DFT results

Crystal & Symmetry & Case & Functional & Remark & Result & experimental value \\
\hline
TaPd & P4/nmm & -3% biaxial strain in the (001) plane & HSE06 & - & lowest zone-centre optic mode frequency (negative when imaginary) 137.9 cm-1 & - \\
CuZn2Al & Pmmn, no. 59 & - & optB86b-vdW & - & N(E) within ~0.2 eV of E_F 0.204 states/eV per atom & - \\
GeSn4SeTe4 & I4mm & - & r2SCAN & doubtful: the cells may differ in a second way, such as a distortion that only some of them made, so their differences needn't come from the stated change; without LO-TO splitting & highest optical phonon frequency at Γ 159 cm-1 & - \\
ZrRhNiCu & Pmmm, no. 47 & +1.5% uniaxial strain along [001] & PBEsol & - & volume 13.8 Å3/atom & - \\
BaNa2La & P4/mmm & - & r2SCAN & - & N(E) within ~0.2 eV of E_F 1.240 states/eV per atom; C11 22.89 GPa; C12 2.48 GPa; C13 8.07 GPa; C33 18.55 GPa; C44 6.98 GPa & - \\
tungsten ditelluride & R3m, no. 160 & - & OFR2 & - & theoretical E_g (direct) 1.081 eV & - \\
BaPt4Mg & F-43m & - & PET-OMat-S (machine-learned potential) & - & volume 19.8 Å3/atom & - \\
α-VIr & Cmmm, no. 65 & - & HSE06 & without LO-TO splitting & highest optical phonon frequency at Γ 393 cm-1 & - \\
Zr2SSe2Te & Pm, no. 6 & +2.4% uniaxial strain along [001] & r2SCAN+rVV10 & - & E_strain 4.611 meV/atom; σ_uniaxial (tensile > 0) 2.326 GPa & - \\
Cd4SSe2Te & R3m & +2% biaxial strain in the (10-10) plane, other dimensions held & PBEsol & without LO-TO splitting & highest optical phonon frequency at Γ 257 cm-1 & - \\
MgScCu2 & P63/mmc, no. 194 & - & HSE06 & - & N(E) within ~0.2 eV of E_F 0.597 states/eV per atom & - \\
SiGe & R3, no. 146 & at 2.5 GPa & HSE06 & - & theoretical electronic band gap 0.00 eV & Si0.5Ge0.5 (alloy, amorphous): optical gap = 1.43 eV (film, hydrogenated a-Si,Ge:H, about 50 at.% Ge, magnetron sputtered, Tauc plot) \\
HfTi2Pt9 & P-3m1, no. 164 & - & MACE-MPA-0 (machine-learned potential) & - & bulk modulus K 249 GPa & - \\
Cd2I3Cl3 & C2, no. 5 & +1% biaxial strain in the (001) plane & PBEsol & - & distance from Cl to its farthest first-shell neighbor 2.559 Å; strain perpendicular to the (001) plane -0.652 % & - \\
Rh6ZnGaSn4 & P6/mmm & - & PBEsol & - & N(E) within ~0.4 eV of E_F 0.648 states/eV per atom; Hill shear modulus 64.11 GPa; polycrystalline Young's modulus (Hill) 168.3 GPa; C11 220.5 GPa; C12 110.6 GPa; C13 101.5 GPa & - \\
La2ZnCu & Amm2, no. 38 & - & LDA & - & volume 23.3 Å3/atom & - \\
MgCu2GeTe3Se & Cm & - & PBEsol & without LO-TO splitting & highest optical phonon frequency at Γ 271 cm-1 & - \\
copper aluminum diselenide & P42/m, no. 84 & +0.75% biaxial strain in the (001) plane & PBEsol & - & lowest zone-centre optic mode frequency (negative when imaginary) 37.42 cm-1 & - \\
ScFeO3 & Amm2 & on the lattice of TiFeO3 & PBEsol & - & average nearest-neighbor distance ⟨d_NN⟩ 1.899 Å; mean distance d_avg of the 6 nearest atoms from the Sc site 2.060 Å & - \\
ZrTiTa2Nb4Ge4 & I4mm, no. 107 & - & PET-OMAD-S (machine-learned potential) & - & maximum zone-centre phonon frequency ω_max of the modelled cell 295.3 cm-1; enthalpy of mixing ΔH_mix from the P4mm end members TiTaNb2Ge2 and ZrTaNb2Ge2 5.250 meV/atom & - \\
vanadium diphosphide & C2/m, no. 12 & - & PBEsol & - & lowest zone-centre optic mode frequency (negative when imaginary) 221.0 cm-1 & - \\
BaCu2GeS3Se & P1, no. 1 & +1% biaxial strain in the (100) plane & PBEsol & - & lowest zone-centre optic mode frequency (negative when imaginary) 33.55 cm-1 & - \\
TiAu2 & I4/mmm, no. 139 & +2.4% biaxial strain in the (100) plane, other dimensions held & PBEsol & - & theoretical electronic band gap 0.00 eV & - \\
Fe6PbSi & P4/mmm, no. 123 & - & PET-OMat-S (machine-learned potential) & - & Hill shear modulus 49.77 GPa; polycrystalline Young's modulus (Hill) 130.3 GPa; C11 206.7 GPa; C12 44.97 GPa; C13 104.2 GPa; C33 117.2 GPa & - \\
LaFe2Ge2 & I4/mmm, no. 139 & - & PBEsol & - & lowest zone-centre optic mode frequency (negative when imaginary) 117.3 cm-1 & - \\
anatase (titanium dioxide) & - & - & GLLB-SC & - & theoretical electronic band gap 4.25 eV & band gap = 3.2 eV (anatase, bulk value) \\
LuGaNb2O8 & Cm, no. 8 & - & PBEsol & - & direction-averaged optical dielectric constant 4.578; mean long-wavelength refractive index 2.140 & - \\
Cu2ZnSnS4 & I-42m & - & HSE06 & - & theoretical electronic band gap 1.16 eV & - \\
VP4 & C2/c & - & r2SCAN & - & lowest zone-centre optic mode frequency (negative when imaginary) 163.2 cm-1 & - \\
NaAuO2 & C2/m & - & PBEsol & - & formation energy from the elements -0.82 eV atom⁻¹ & - \\
Ta3Nb5 & P4/mmm & - & AM05 & - & N(E) within ~0.2 eV of E_F 1.464 states/eV per atom & - \\
FeMg2 & Cmcm, no. 63 & - & HSE06 & - & volume 18.7 Å3/atom & - \\